Calculated properties

When K<sub>2</sub>NaI<sub>2</sub>Br in Immm, orthorhombic is calculated with vdW-DF (remark: doubtful: the cell and its end members may not have kept one structure), the K<sub>2</sub>NaI<sub>3</sub>–K<sub>2</sub>NaBr<sub>3</sub> mixing energy (Immm endmembers as reference) is 6.669 meV atom⁻¹.